Simulation summary

Crystal  Space group  Case  Functional  Remark  Residual resistivity [μΩ cm]  Residual resistivity per defect concentration [μΩ cm per % of sites]
Al1 Ir1  No. 221  oxygen atoms inserted at random interstitial positions, N_defects/N_sites = 11.8/100, static ions, directional average  PBEsol + Kubo-Greenwood  not checked against measurements; spin-orbit coupling, which is left out, would probably raise it; a cell changed shape, which a film might not allow; not fully relaxed  225  19